- EuGeHgSe4 (space group Ama2, No. 40), Al_Ge center, sublattice concentration 1/4: PET-OMat-S (machine-learned potential) substitution energy E_sub -1.5 eV
- GeSi7Sn4 (space group P1, No. 1), Al_Sn center (site 2 of 4), sublattice concentration 1/12: HSE06 substitution energy E_sub -0.1 eV
- Cd3S2Te2Zn (space group Pmm2, No. 25), I_Te center (next to 2 Cd and 2 Zn), sublattice concentration 1/8: PBEsol+D3(BJ) (remark: doubtful: it includes the strain energy of another functional's geometry) substitution energy E_sub 0.4 eV
- ZnGeO3 (space group Pnma), Pd substituting for Ge, 1 in 8: HSE06 substitution energy E_sub 4.4 eV